Simulation summary

Q: What does GGA-PBEsol give for ZrTi4N5 in I4/m (uniaxial strain ∥ [100]: -1.5%)?
A: The c lattice constant is 4.309 Å, the crystal density is 5.997 g/cm³, the ⟨dNN⟩ is 2.074 Å, the shortest N–X distance (X in the first shell) is 2.042 Å, the first-shell N bond distance (max.) is 2.201 Å and the mean transverse strain ε_trans is 0.320 %.

Q: What does GGA-PBEsol give for Nb2Cr2CN in P4mm?
A: The volume per atom is 11 A^3/atom.

Task: estimate the GGA-PBEsol result for a two-dimensional structure of As2Te3 (uniaxially strained by -0.75% along a shortest lattice vector).
Answer: electron affinity (EA) 4.1 eV

Q: What does PET-MAD-S 1.6 (machine-learned potential) give for GaAlN2 in Cm?
A: The heat of formation is -1.2 eV atom⁻¹.

Q: What does vdW-DF-C09 give for SrInSn in P63/mmc (remark: without LO-TO splitting)?
A: The maximum zone-center phonon frequency (no LO-TO splitting) is 164 cm^-1.

Task: estimate the MACE-MPA-0+D3(BJ) (machine-learned potential) result for CuMn2SbSe4 in Cm.
Answer: volume per atom 23 A^3/atom

Q: What does WC give for Sr2MnS4 in I4/mmm (+2.4% (001) biaxial strain)?
A: The electronic density of states near the Fermi level (within about 0.2 eV) is 0.509 states/eV per atom, the spin polarization near EF is 23.40 % and the largest atomic spin magnetic moment is 3.042 μB.

Task: estimate the HSE06 result for VPt2Te6 in C2/m.
Answer: net magnetic moment μ 0.2 μB per atom